Simulation summary

crystal; symmetry; functional; result
Ag2 Si1 Te4 Zn1; I-42m; r2SCAN and r2SCAN+rVV10; "electronic part of the relative permittivity (εel) 9.73; lattice contribution to the static dielectric constant 2.19; refractive index (RI) 3.12; birefringence 0.063; reflectance R (hν < Eg) 0.265; αe 41.8 Å³ per formula unit"
strontium magnesium bismuth antimonide (SrMg2BiSb); P3m1; HSE; "electronic part of the relative permittivity (εel) 9.42; refractive index (RI) 3.07; birefringence 0.007; reflectance R (hν < Eg) 0.258; αe 27.1 Å³ per formula unit"